First-principles data

cubic ordered Ba₀.₅Ca₁.₅ScTaO₆ (Pn3̄, cubic), (110) face; DFT (r2SCAN); surface energy σ: 1.39 J/m2